Simulation summary

When Sn-substituted InAs (F-43m, As-site dopant fraction 6.25%, dopant concentration 1.1×10²¹ cm⁻³) (periodically arranged neutral impurities, cell dimensions from r2SCAN+rVV10 for the undoped crystal, no spin-orbit interaction) is calculated with LAK on r2SCAN geometries (remark: the same calculation in HSE06 missed its lab check), the computed change in the band gap on doping (between the host-like band edges) is -0.143 eV.